Simulation summary

Compound	Space group	System	Functional	Result
Cu2PdPt(110) surface	Fm-3m, cubic	10.5 Å thick film	DFT-LDA	theoretical band gap 0.00 eV
Fe6Nb7(10-11) surface	R-3m, rhombohedral	8.4 Å thick film	r2SCAN+rVV10	net magnetic moment 1.11 μB/atom
Cu2MgSr	P63/mmc, hexagonal	neutral C_i, 32 atoms/cell	HSEsol	density of states within about 0.4 eV of the Fermi level 0.394 states/eV per atom
BNb5Si3	P63/mcm, hexagonal	Al_B, 1 of 4 replaced	DFT (PBEsol)	density of states within about 0.4 eV of the Fermi level 0.459 states/eV per atom
AuLa4Pt3	Pmm2, orthorhombic	neutral La_i, 32 atoms/cell	DFT (PBEsol)	density of states within about 0.4 eV of the Fermi level 0.755 states/eV per atom
HfZr2Ti3N6	P2/m	neutral C interstitial, 24-atom cell	vdW-DF2	density of states within about 0.4 eV of the Fermi level 0.383 states/eV per atom
PdTa3	Pm-3n, cubic	neutral V_Ta, palladium-rich, 32 atoms/cell	r2SCAN+SOC	formation energy 2.32 eV
ordered Zr0.5Ti1.5C	P-3m1, trigonal	neutral V_Zr, vs. pure elements, 36 atoms/cell	DFT (PBEsol)	formation energy 5.00 eV
AlAu2Ti2Tl	P-4m2, tetragonal	-	r2SCAN+D3(BJ)-ATM	energy of mixing from TiAuAl and TiAuTl in the F-43m structure -5.352 meV/atom
AgAlO2	P63/mmc	(10-10) surface, 5.0 Å film	HSE06 hybrid DFT	theoretical smallest direct gap 4.055 eV
CaMg2Zn9	C2/m	(100) surface, 4.2 Å film	PET-MAD-S 1.6 (machine-learned potential)	surface energy 1.09 J/m2
ordered Hf0.5Zr1.5NiGeSi	Cm, monoclinic	-	SevenNet-l3i5 (machine-learned potential)	transverse speed of sound in a polycrystal 2.910 km/s; elastic Debye temperature 380.9 K